Simulation summary

[r2SCAN + T-matrix and Boltzmann transport] wurtzite aluminum nitride (space group #186), Ce substitutional on Al, 1 × 10²⁰ cm⁻³ neutral defects, each with 1 unpaired spin, at 300 K within the RTA (remark: this method missed its lab check; leaves out scattering by the defect's spin or reorientation): cut-off frequency below which phonon modes account for 50% of the lattice heat conduction = 6.7 THz, phonon mean free path at 50% cumulative thermal conductivity = 48 nm